crystal	symmetry	theory	E_form [eV atom⁻¹]
Cu3TaTe2Se2	Cmm2	HSE06	-0.53
InAlS3	P61	r2SCAN	-1.02
Ni2CuB	Pnma	r2SCAN	-0.16
Ag2ZnSnTe4	I-4	r2SCAN	-0.28
Mo₂Ba₃O₇	No. 139	HSE06	-2.48
Gd₄NaS₅	No. 87	r2SCAN	-2.20
CaFe2O4-type Dy₂BaO₄	-	PBE0	-3.43
Sc₂GeTe₄	No. 12	HSE06	-1.01
Zn3BeS4	I-42m	HSE06+D3	-1.01
RhNaO₂	No. 194	r2SCAN+rVV10	-1.36
Pt₂OsSc₈	No. 12	r2SCAN	-0.71
cobalt(IV) oxide	No. 12	r2SCAN+U	-0.86
Al₅Ir	No. 140	r2SCAN	-0.49
zinc gallium oxide	No. 74	r2SCAN+U	-2.04
Sr₃GeO₅	No. 108	r2SCAN+rVV10	-2.84
CsPbF3	R3c	r2SCAN	-2.71
GaV₂N	No. 194	PBEsol	-0.90
orthorhombic perovskite OsCaO₃	-	r2SCAN	-1.96
Ga₄TeSe₃	No. 8	r2SCAN+rVV10	-0.60
Al₃Ca₃N₅	No. 2	HSE06	-1.24
cadmium thioindate	No. 227	HSE06	-0.73
Cr₂InKO₈	No. 148	r2SCAN	-1.93
CaGe	Cmcm	optB86b-vdW	-0.74
thiogallate-type SnHg₂Se₄	-	HSE06	-0.35
GaBiTeO₆	No. 163	HSE06	-1.34
tetragonal double perovskite barium holmium tantalate	-	r2SCAN	-3.50
Li2TiV2O6	C2/m	r2SCAN+U	-2.67
langasite-type barium tantalum gallium silicate	-	r2SCAN	-2.91
VSBr	No. 119	r2SCAN	-1.20
AgPtK	No. 74	r2SCAN	-0.16
Sc₅SbTe₄	No. 166	r2SCAN+rVV10	-1.33
HgNO2	P21/c	r2SCAN+D4	-0.22